Calculated properties

At the HSE06 on r2SCAN geometries level, an O atom (bonded to 4 Zn; 3.62 Å from the defect) at interstitial H (charge -1; as a hydroxyl; nearest metals Zn at 2.4 Å, Zn at 2.4 Å, Zn at 2.6 Å, Zn at 2.8 Å and In at 2.9 Å) in amorphous In-Zn mixed oxide with a molar In-to-Zn ratio of 1:5 (remark: such values missed their lab check; a learned potential made the glass; it may ionize in a larger cell; metals trap two of the electrons, and in HSE06 such forms are almost never as stable as charge +1) shows a ¹⁷O quadrupolar coupling constant C_Q of 2.38 MHz.
According to r2SCAN with semicore states, an O atom (bonded to 2 Ga and 1 Zn at 1.83 to 1.94 Å) (the higher in coupling of 2 such) in amorphous Ga-Zn oxide (Ga:Zn = 2:1) (defect-free, quenched sample 4) (remark: such values missed their lab check; a learned potential made the glass) has a ¹⁷O quadrupolar coupling constant C_Q of 5.79 MHz.
According to LAK on r2SCAN geometries, an O atom (bonded to 1 In, 1 Ga and 1 Zn; to 1 In and 2 Zn without the defect; 1.63 Å from the defect) at interstitial H (charge -1; as a hydroxyl; nearest metals Zn at 2.3 Å, In at 2.6 Å, Ga at 2.8 Å, In at 2.9 Å and Zn at 3.0 Å) in amorphous In-Ga-Zn oxide (In:Ga:Zn = 5:1:3) (remark: such values missed their lab check; a learned potential made the glass; it may ionize in a larger cell; metals trap two of the electrons, and in HSE06 such forms are almost never as stable as charge +1; the sign means little, as η is near 1) has a ¹⁷O quadrupolar coupling constant C_Q of -2.13 MHz.
According to HSE06 on r2SCAN geometries, an O atom (bonded to 3 In; 3.65 Å from the defect) at interstitial H (charge +1; as a hydroxyl; nearest metals In at 2.6 Å, Zn at 2.7 Å, In at 2.8 Å, In at 2.8 Å and Ga at 2.9 Å) in In-Ga-Zn oxide (amorphous, 5:1:6 metal atomic ratio) (remark: such values missed their lab check; a learned potential made the glass) has a ¹⁷O quadrupolar coupling constant C_Q of 5.36 MHz.